- dmap adsorbed on Ni/Si-terminated NiSi(111) precovered with 10.4 O per nm², 1.16 nm² cell, dmap: 1-dimethylamino-2-propoxide: rev-vdW-DF2 (remark: the surface itself rearranges; the layer rearranges into a lower form than its reference; the layer has a lower arrangement that the search missed; the search may have missed a lower arrangement of the layer; may include a further rebuilding of the surface) shortest bond from adsorbate O to surface Si 1.69 Å, shortest bond from adsorbate O to surface Ni 2.19 Å, shortest bond from adsorbate N to surface Si 2.11 Å, longest C-C bond length within the adsorbate 1.53 Å, C-O bond length within the adsorbate 1.45 Å, longest C-N bond length within the adsorbate 1.50 Å